ZB GaAs, As–vacancy defect pair (As_Ga–V_Ga), net magnetization 1 μB (q = 0), 0 μB (q = -1) by HISS (remark: this method missed its lab check) => ε(−/0) − Ev 0.50 eV, Ec − ε(−/0) 1.22 eV
C54 TiSi2(001)/TiN(111) (Ti-terminated) coincidence interface with Mn at a substitutional Si site, one solute in every 1.38 nm², 7:19 surface cells coincident, 4.2° twist, TiN lattice strained by -3.1% and -3.6%, axes ordered from a (shortest) to c (longest) by RPBE (remark: the same calculation in r2SCAN missed its lab check; an idealized interface, with no sites tried inside the TiN; may depend strongly on the coverage; the host has moments that may be an artifact; the interface was relaxed in a higher electronic state; the conductor would break within itself first) => Rice-Wang change in work of separation per solute atom, solute on the TiSi2 fracture surface (negative if embrittling) -0.08 eV
bare (0001) β-Si3N4, Co atom (bonded to 4 C and Co) of intact adsorbed dicobalt hexacarbonyl tert-butylacetylene, coverage 0.67 × 10¹⁴ cm⁻² by r2SCAN+rVV10 (remark: the surface is metastable, as it has a lower form; partly dissociated, with a bond stretched by over 18%; at best metastable, as a reacted form is lower; a bond of the surface opens) => Co-C bond length (min) 1.71 Å, longest Co–C bond length 2.02 Å, Co–Co bond length 2.60 Å, height relative to the topmost heavy atom of the surface before adsorption 1.4 Å
aqueous scission of the hafnium–oxygen bond in HfF3-OHf(OH)3 (a molecular model for HfO2) by HF in the presence of H3O⁺, 3 additional explicit water molecules, 1 M preassociated etchant, incoming ligand binds to the metal first by ωB97M-V/SMD//B3LYP-D4 (remark: this method missed its lab check; a structure keeps a stray imaginary mode; includes the metal's uptake of water; the metal may hold too few waters; forms with a further bridge, which can be much lower, were left out) => ΔG of the reactant complex vs. separated reactants (25 °C) -167.1 kJ mol⁻¹
a-Ga-Zn-O (cation ratio Ga:Zn = 1:2), Zn atom (bonded to 4 O at 1.88 to 2.21 Å), quenched sample no. 5, free of defects by LAK on r2SCAN geometries (remark: such values missed their lab check; a learned potential made the glass) => ⁶⁷Zn quadrupolar coupling constant C_Q 32.5 MHz
a-In-Ga-O (cation ratio In:Ga = 1:2), O atom (bonded to 3 Ga; to 1 In and 2 Ga without the defect; 2.60 Å from the defect) at an O vacancy with two H 3.5 and 4.1 Å away (charge 0; as two H on metals; the missing O was bonded to 1 In and 2 Ga; the metals nearest to the vacant site are Ga at 2.0 Å, In at 2.0 Å, Ga at 2.3 Å, In at 3.0 Å and In at 3.5 Å) by r2SCAN meta-GGA (remark: such values missed their lab check; a learned potential made the glass) => C_Q (e²qQ/h) of ¹⁷O 4.40 MHz, η (EFG) 0.61
Al-doped cubic ZnS (F-43m) with 1.56% of the Zn sites substituted (4.0×10²⁰ cm⁻³), regularly spaced neutral dopants, constrained to the pristine r2SCAN cell, no SO coupling by TASK on r2SCAN geometries (remark: the same calculation in HSE06 missed its lab check) => height of the Fermi level above the valence band top 4.427 eV, absorption-edge blueshift 0.670 eV, electron optical effective mass 0.400 mₑ, unscreened plasma energy ħω_p 1.17 eV
hexagonal La2O3 (#164), Co on the La site, net magnetization 6 μB (q = +2), 5 μB (q = +1) by HSE06 hybrid DFT (remark: the same atoms are lower as another defect; the spin is unsure; such energies were too low in their lab check) => vertical emission energy for radiative electron capture at charge state +2 3.47 eV
clean InSb(110), reaction Ga(CH3)3(g) → Ga(CH3)2* + CH3* (dissociative adsorption; Ga(CH3)2 goes to the Sb atom and CH3 to the In atom) at two bonded surface atoms (bare In and bare Sb), 1.80 nm² cell by RPBE//r2SCAN+rVV10 (remark: not checked against measurements) => E_ads before reaction (negative = bound) 0.33 eV, E(product) − E(separated reactants) 0.17 eV
added Pt atom in a-W2C, relaxation started from the biggest holes in the network, averaged over sites by RPBE on r2SCAN geometries (remark: not checked against measurements; a learned potential made the glass; an estimate, as the glass settled further at some sites) => formation energy in the Pt-rich limit (bulk Pt reference) 0.51 eV
amorphous phase of InGaZnO4 (3 K/ps quench), O atom (bonded to 1 In, 2 Ga and 1 Zn; to 1 In, 1 Ga and 2 Zn without the defect; 3.98 Å from the defect) at an O vacancy (charge +2; the missing O was bonded to 2 In and 1 Ga; nearest metals In at 2.0 Å, Ga at 2.1 Å, Ga at 2.5 Å, In at 2.7 Å and Ga at 3.3 Å) by LAK on r2SCAN geometries (remark: such values missed their lab check; a learned potential made the glass) => C_Q (e²qQ/h) of ¹⁷O 2.78 MHz
CdTe (F-43m), in uniaxial strain normal to (100), lateral lattice held by DFT (PBEsol) (remark: past the first instability in r2SCAN) => tensile Cauchy stress σ at a strain of 45% 11.5 GPa, tensile Cauchy stress σ at a strain of 48% 11.6 GPa, tensile Cauchy stress σ at a strain of 51% 11.5 GPa, tensile Cauchy stress σ at a strain of 54% 11.4 GPa, tensile Cauchy stress σ at a strain of 57% 11.2 GPa
ferroelectric Pca2_1 Hf0.5Zr0.5O2(001) film sandwiched between Ti-terminated TiN(111) electrodes under short-circuit conditions, 8 cation planes thick, ordered alloy, rock-salt TiN strained to fit the film, abrupt single-domain model, polarization counted from cubic fluorite, with Sc in place of all the outermost cations and 1/2 O removed for each outermost cation at its top interface by r2SCAN+rVV10 (remark: not checked against measurements) => net energy change on reversing the polarization from down to up -0.57 J m-2, first-order estimate of the voltage applied to the top electrode for equal stability of both polarities 0.69 V
the transition state of the gas-phase protolysis TiH(CH3)Cp2 + H2 → TiH2Cp2 + CH4, singlet path by ωB97X-D3(BJ) => interatomic distance R(Ti-C) of the cleaving bond 2.38 Å, Mayer bond order of the scissile titanium–carbon bond 0.74, r_H–H (bond being broken) 0.98 Å, Mayer bond order of the breaking H-H bond 0.42, incipient Ti–H bond distance 1.76 Å, Mayer bond index for the forming Ti-H bond 0.45
α-cristobalite SiO2(101) with 4.9 single silanols per nm², band of the rock of CH3 bonded to Si (the lower in wavenumber of 2 such; one mode per cell) at the reacting site after the step O-H* + SiMe3(NEt2) → O-SiMe2(NEt2)* + CH4, 1.6 nm² cell by DFT (PBEsol) (remark: such values missed their lab check in r2SCAN+rVV10; the product may have lower forms) => ν̃_harm 714 1/cm
bare (110) face of InP, reaction AsH3(g) → AsH2* + H* (dissociative adsorption; AsH2 goes to the In atom and H to the P atom) at two top atoms that face each other across a trough (bare In and bare P), in-plane supercell area of 1.47 nm² by transition-state theory on r2SCAN+rVV10 (remark: this method missed its lab check on barriers) => base-10 logarithm of the forward reaction rate constant (s⁻¹) from the adsorbed complex at 400 °C 10.6, base-10 logarithm of the forward reaction rate constant (s⁻¹) from the adsorbed complex at 550 °C 10.9, base-10 logarithm of the forward reaction rate constant (s⁻¹) from the adsorbed complex at 700 °C 11.1